When an isolated slab with 8 metal-atom layers built from bulk ferroelectric Pca21 ZrO2 in the (111) orientation (polar along c, each face carrying 4 H2O per 46 Å² cell, with 1 H⁺ fewer on the positive face and 1 more on the negative face) is calculated with LDA on r2SCAN+rVV10 geometries (remark: not checked against measurements), the surface energy σ (mean of both faces, relative to the crystal and free H2O at 0 K) is -0.73 J m⁻², the formation energy relative to monoclinic P21/c bulk and gas-phase H2O at 0 K is -90.8 meV per cation, the bulk energy of the parent phase with respect to monoclinic P21/c bulk is 40.1 meV per cation and the E_ads(H2O) per cell vs. the bare slab (negative = favourable) is -13.484 eV.